## ZnAlSbTe (R3m), [1-100] axis strained uniaxially by +1%
PBEsol results
strain energy: 0.626 meV atom⁻¹
uniaxial stress σ (positive in tension): 0.705 GPa

## CsCuSe (Cmcm)
optPBE-vdW results
lowest optical phonon frequency at Γ (imaginary shown as negative): 21.72 cm^-1